Q: What does hybrid DFT (HSE06) give for GaSbO3 [R-3]?
A: The computed least direct gap is 4.65 eV and the computed band gap with spin-orbit coupling is 4.25 eV.

Task: estimate the DFT (r2SCAN) result for Ti6WN8 [Fm-3m].
Answer: shear modulus 177 GPa and Young's modulus 434 GPa

Task: estimate the hybrid DFT (HSE06) result for Sr8Bi3SbTe2 [P1].
Answer: computed least direct gap 1.61 eV and computed band gap with spin-orbit coupling 1.18 eV

Q: What does vdW-DF-cx give for Pb4Al2O7 [P-3]?
A: The net magnetic moment is 0.00 μB per atom.

Q: What does r2SCAN+U+rVV10 give for Cu3ScO6 [Cmmm]?
A: The bulk modulus is 197 GPa.

Task: estimate the RPBE result for a (1 1 2)-oriented surface of Ru2TaSn [I4/mmm] (slab: large).
Answer: adsorption energy of H by RPBE -0.51 eV, adsorption energy of OH by RPBE -1.05 eV and adsorption energy of H less that of OH by RPBE 0.54 eV

Task: estimate the DFT (r2SCAN) result for Gd2CrSiO8 [I-4].
Answer: largest atomic moment 6.89 μB, magnetisation 0.00 T and lead of parallel spins over the best other order -1.2 meV per magnetic atom

Q: What does DFT (r2SCAN) give for Co2TaAl [P63/mmc]?
A: The spin polarisation of the current, negative for the minority spin is 0.00 %, the lowest plasma frequency of any direction is 0.77 eV, the highest plasma frequency of any direction is 0.79 eV, the resistivity times mean free path is 164.1 10⁻¹⁶ Ω m², the resistivity times mean free path, along the best axis is 153.6 10⁻¹⁶ Ω m² and the resistivity times mean free path, along the worst axis is 169.9 10⁻¹⁶ Ω m².